Calculated properties

Formula; System; Theory; Remark; Result
silicon-rich amorphous SiN:H containing 13 at.% hydrogen (modeled as Si52N56H16); reaction Si-N + HCl → Si-Cl + H-N of one molecule with one Si-N bond, one site selected for a low TS, d(Si–N) = 1.76 Å, neighbors: 3 N + 1 Si (attacked Si), 3 Si (leaving N), ∠Si–N–Si = 106°, 117° from this bond; PBE0-D3(BJ) on r2SCAN+rVV10 geometries; the glass is a bond-switching model; "computed electronic gap of the cell at k = 0 before the gas molecule enters 3.99 eV; computed HOMO–LUMO gap of the reactant-complex cell at Γ 3.96 eV"
amorphous-phase Nb2O5; reaction Nb-O + NH3 → Nb-NH2 + H-O of one molecule with one Nb-O bond, local geometry of one bond selected for a low transition state: length 3.39 Å, Nb–O–Nb angles involving it 113° and 134°, 5 O nearest neighbours at the attacked Nb, 2 Nb at the leaving O; PBE0-D3(BJ) on r2SCAN+rVV10 geometries; "a learned potential made the glass; the attacked bond doesn't fully break"; "computed zone-center band gap of the transition-state supercell 4.17 eV; computed cell bandgap at the Γ point after the reaction 4.78 eV"
amorphous ZrSiO4; reaction Si-O + H2 → Si-H + H-O of one molecule with one Si-O bond, at one 1.59 Å bond picked for a low transition state, with the attacked Si bonded to 4 O, and the leaving O to 1 Si and 1 Zr at an angle of 126° to the bond; PBE0-D3(BJ) on r2SCAN+rVV10 geometries; "a learned potential made the glass; the highest of 2 saddles; the attacked bond doesn't fully break"; computed zone-center band gap of the transition-state supercell 5.19 eV
amorphous-phase ZnSnO3; reaction Zn-O + NH3 → Zn-NH2 + H-O of one molecule with one Zn-O bond, for cleavage of an individual 1.92 Å Zn–O bond chosen for a low-lying transition state, target Zn bearing 4 O, departing O shared by 2 Zn and 1 Sn at 123° and 125° to that bond; PBE0-D3(BJ) on r2SCAN+rVV10 geometries; "a learned potential made the glass; the attacked bond doesn't fully break"; "computed zone-center band gap of the transition-state supercell 3.07 eV; computed cell bandgap at the Γ point after the reaction 3.04 eV"
hydrogenated amorphous silicon, with 10% H (modelled as H12Si108); reaction Si-Si + HBr → Si-Br + H-Si of one molecule with one Si-Si bond, at one 2.31 Å bond picked as typical, with the attacked Si bonded to 4 Si, and the leaving Si to 4 Si at angles of 100°, 103° and 109° to the bond; PBE0-D3(BJ) on r2SCAN+rVV10 geometries; "a learned potential made the glass; the molecule splits at another bond first; the attacked bond doesn't fully break"; computed cell bandgap at the Γ point after the reaction 2.00 eV
amorphous-phase HfSiO4; reaction Si-O + NH3 → Si-NH2 + H-O of one molecule with one Si-O bond, a single typical 1.62 Å bond between the attacked Si (bound to 4 O) and the leaving O (bound to 2 Si, bond angle 133°); PBE0-D3(BJ) on r2SCAN+rVV10 geometries; "a learned potential made the glass; a higher saddle may lie on the way; the search may have missed a lower form"; computed zone-center band gap of the transition-state supercell 6.63 eV
amorphous-phase Si2N2O; reaction Si-N + H2S → Si-SH + H-N of one molecule with one Si-N bond, for one 1.87 Å Si–N bond giving a low transition state and a low product, where the attacked Si has 1 O and 3 N nearest neighbours and the leaving N has 3 Si at 89° and 153° to the bond; PBE0-D3(BJ) on r2SCAN+rVV10 geometries; "a learned potential made the glass; a higher saddle may lie on the way"; computed zone-center band gap of the transition-state supercell 5.14 eV
carbon-doped oxide (SiCOH) with one CH3 for every three Si (amorphous Si30C10O55H30 model); reaction Si-O + HBr → Si-Br + H-O of one molecule with one Si-O bond, local geometry of one 1.63 Å bond selected for low product-state energy: target Si linked to 3 O and 1 C, outgoing O to 2 Si with a bridging angle of 151°; r2SCAN+rVV10; the glass is a bond-switching model; "computed electronic gap of the cell at k = 0 before the gas molecule enters 6.20 eV; computed HOMO–LUMO gap of the reactant-complex cell at Γ 5.53 eV; computed zone-center band gap of the transition-state supercell 4.85 eV; computed cell bandgap at the Γ point after the reaction 5.98 eV"
amorphous-phase WO3; reaction W-O + HF → W-F + H-O of one molecule with one W-O bond, a single typical 1.93 Å bond between the attacked W (bound to 6 O) and the leaving O (bound to 2 W, bond angle 109°); r2SCAN+rVV10; "a learned potential made the glass; its cells are open ones, with large voids"; "computed electronic gap of the cell at k = 0 before the gas molecule enters 2.77 eV; computed HOMO–LUMO gap of the reactant-complex cell at Γ 2.77 eV"
amorphous InGaZnO4; reaction In-O + NH3 → In-NH2 + H-O of one molecule with one In-O bond, at one 2.27 Å bond picked for a low product, with the attacked In bonded to 5 O, and the leaving O to 1 Ga, 2 Zn and 1 In at angles of 90°, 95° and 118° to the bond; r2SCAN+rVV10; "a learned potential made the glass; the attacked bond doesn't fully break"; "computed zone-center band gap of the transition-state supercell 1.47 eV; computed cell bandgap at the Γ point after the reaction 1.46 eV"
amorphous GeS2; reaction Ge-S + H2 → Ge-H + H-S of one molecule with one Ge-S bond, at one 2.14 Å bond picked for a low product, with the attacked Ge bonded to 3 S, and the leaving S to 2 Ge at an angle of 104° to the bond; PBE0-D3(BJ) on r2SCAN+rVV10 geometries; "a learned potential made the glass; the attacked bond doesn't fully break"; "computed zone-center band gap of the transition-state supercell 2.75 eV; computed cell bandgap at the Γ point after the reaction 3.24 eV"
phosphosilicate glass (PSG) with P:Si = 1:8 (Si32P4O74 model); reaction P=O + H2 → P(H)-OH of one molecule with one P=O bond, at a 1.45 Å bond chosen as representative, where the P under attack has four O neighbors at 1.45, 1.57, 1.58 and 1.58 Å and the O of the double bond is bonded to 1 P; PBE0-D3(BJ) on r2SCAN+rVV10 geometries; the glass is a bond-switching model; "computed electronic gap of the cell at k = 0 before the gas molecule enters 7.51 eV; computed HOMO–LUMO gap of the reactant-complex cell at Γ 7.59 eV; computed zone-center band gap of the transition-state supercell 6.62 eV; computed cell bandgap at the Γ point after the reaction 7.37 eV"